Computed values

Task: estimate the r2SCAN meta-GGA result for a dilute Al solute in MnGa4 (Im-3m) (remark: it replaces Ga; with a chemical potential of -0.08 eV for the replaced atom).
Answer: enthalpy of solution from the pure element 0.04 eV

Task: estimate the r2SCAN meta-GGA result for a dilute Mn solute in omega-hafnium metal (remark: it replaces Hf).
Answer: enthalpy of solution from the pure element 0.32 eV, ΔV -5.2 Å³ per solute atom and magnetic moment m of the solute 3.9 μB

Task: estimate the r2SCAN meta-GGA result for a dilute Si solute in Sc₅S₆ (C2/m) (remark: it replaces S; with a chemical potential of -3.11 eV for the replaced atom).
Answer: enthalpy of solution from the pure element 0.23 eV

Q: What does r²SCAN+rVV10 give for a dilute Mn solute in merenskyite (palladium ditelluride) (remark: it replaces Pd; with a chemical potential of -1.05 eV for the replaced atom)?
A: The enthalpy of solution from the pure element is -0.98 eV.

Task: estimate the r2SCAN meta-GGA result for a dilute Sb solute in Al₆Fe (Cmcm) (remark: it replaces Al; with a chemical potential of 0.0 eV for the replaced atom).
Answer: enthalpy of solution from the pure element 1.69 eV

Q: What does r2SCAN meta-GGA give for dilute substitutional titanium on the iridium site in rutile iridium(IV) oxide (remark: with a chemical potential of -0.65 eV for the replaced atom)?
A: The enthalpy of solution from the pure element is -7.29 eV.

Q: What does r2SCAN meta-GGA give for a dilute Rh solute in tau-manganese aluminum (remark: it replaces Mn; with a chemical potential of -0.49 eV for the replaced atom)?
A: The enthalpy of solution from the pure element is -1.68 eV.

Q: What does r2SCAN meta-GGA give for a dilute Sb solute in fluorite-type cobalt disilicide (Fm-3m) (remark: it replaces Si; with a chemical potential of -0.25 eV for the replaced atom)?
A: The enthalpy of solution from the pure element is 1.48 eV.